DFT results

formula, theory, remark, result
"Fm-3m Na2O(110) on P42/mnm SnO2(110), fit 2", r2SCAN+rVV10, -, work of separation 1.62 J/m2; minimum interfacial distance 2.02 Å; interface dipole -2.83 eV
Pt(111) on top of BiOCl(001) (matlockite type), r2SCAN+rVV10, this method failed a lab check: a work of adhesion's change between two substrates, work of separation 0.490 J/m2; work of adhesion Wad (at most 2γ_metal) 0.487 J/m2